At the DFT (r2SCAN) level, the tantalum niobium oxide TaNbO₅ in #9 (remark: signs depend on the cell's orientation) shows a d11 coefficient for second-harmonic generation of 15.8 pm/V, a d33 coefficient for second-harmonic generation of -5.72 pm/V, a d13 coefficient for second-harmonic generation of -4.25 pm/V, a d12 coefficient for second-harmonic generation of 2.58 pm/V, a d32 coefficient for second-harmonic generation of -2.07 pm/V and a d31 coefficient for second-harmonic generation of -1.69 pm/V.

At the DFT (r2SCAN) level, Dy₂B₄O₉ in #2 shows a centre of the most intense infrared absorption band of 950 1/cm, a band strength A of the most intense IR absorption of 1252 km/mol, an IR intensity summed over all modes of 13909 km/mol and a highest longitudinal-optic (LO) polar mode frequency of 1439 1/cm.

At the r2SCAN + SOC level, electrons in Ca2Bi2Se5 in P-3m1 (remark: The undoped crystal's own electrons and holes change the coefficient by 10 μV/K or more up to 10¹⁸ per cm³ at 600 K and up to 10¹⁹ at 900 K, and the second set's often at heavier doping and lower temperature too. Those values hang on the gap, and on giving electrons and holes the same relaxation time. r2SCAN usually makes a gap too narrow. HSE06 gives these bands a gap of 0.72 eV) shows a max. power factor/τ (Seebeck magnitude ≥ 100 μV/K, T = 300 K) of 1.9 ×10¹⁰ W/(m K² s) and a max. power factor/τ (Seebeck magnitude ≥ 100 μV/K, T = 600 K) of 6.3 ×10¹⁰ W/(m K² s).

According to r2SCAN+rVV10, BS2 in P21/c has a B-projected ⟨ω_ph⟩ of 661 1/cm and a S-projected ⟨ω_ph⟩ of 279 1/cm.

At the r2SCAN + SOC level, electrons as charge carriers in P₂Te₂O₉ in #9 (remark: The electrons are so heavy that they may hop rather than move in bands, which the calculation assumes) shows a Seebeck coefficient (1e+18 cm⁻³ doping, 900 K) of -784 μV K⁻¹, a Seebeck coefficient (1e+19 cm⁻³ doping, 900 K) of -585 μV K⁻¹, a Seebeck coefficient (1e+20 cm⁻³ doping, 900 K) of -387 μV K⁻¹ and a Seebeck coefficient (1e+21 cm⁻³ doping, 900 K) of -185 μV K⁻¹.

At the DFT (r2SCAN) level, β-indium monoselenide shows a single-axis r.m.s. amplitude of vibration of Se at 0 K of 4.5 pm, a single-axis r.m.s. amplitude of vibration of Se at 300 K of 12.0 pm, a single-axis r.m.s. amplitude of vibration of In at 0 K of 4.3 pm and a single-axis r.m.s. amplitude of vibration of In at 300 K of 12.5 pm.

According to r2SCAN+U, BaNi(SO₄)₂ in #12 has a F_vib including zero-point energy at 50 K of 89 meV per atom, a F_vib including zero-point energy at 100 K of 87 meV per atom, a F_vib including zero-point energy at 200 K of 77 meV per atom, a F_vib including zero-point energy at 298 K of 60 meV per atom, a F_vib including zero-point energy at 600 K of -22 meV per atom and a F_vib including zero-point energy at 1000 K of -183 meV per atom.

At the r2SCAN+U level, the strontium cobalt oxide SrCo₆O₁₁ in #194 shows a d_NN(Co–O) of 1.85 angstrom and a d_NN(Sr–O) of 2.67 angstrom.